DFT results

Formula, Symmetry, Case, Functional, Result
V5Rh6Ni, Immm, -3% uniaxial strain along [100], r²SCAN, maximum distance from Ni to its first-shell neighbors 2.701 Å; mean transverse normal strain 1.230 %
Fe5Pt4Ni, Pmmm, +1.2% biaxial strain in the (001) plane, PBEsol, maximum distance from Ni to its first-shell neighbors 2.695 Å; out-of-plane strain ε⊥ for the (001) orientation -0.691 %
Ir2NiCuAl6, Amm2, at 2.5 GPa, r²SCAN, maximum distance from Ni to its first-shell neighbors 3.101 Å; volumetric change -1.401 %
Hf2NiSi2, C2/m, -2.4% biaxial strain in the (001) plane, r²SCAN, maximum distance from Ni to its first-shell neighbors 2.406 Å; out-of-plane strain ε⊥ for the (001) orientation 2.005 %
ordered TiNiSi0.5Ge0.5, P21/m, at 8 GPa, r²SCAN, maximum distance from Ni to its first-shell neighbors 2.938 Å; volumetric change -4.032 %
MnPt2Ni3, Pmmm, -, PBEsol, maximum distance from Ni to its first-shell neighbors 2.708 Å
NiAg5In4, C2/m, +1.2% biaxial strain in the (001) plane, r²SCAN, maximum distance from Ni to its first-shell neighbors 2.758 Å; out-of-plane strain ε⊥ for the (001) orientation -1.173 %
ZnNi5, Cmmm, -, PBEsol, maximum distance from Ni to its first-shell neighbors 2.496 Å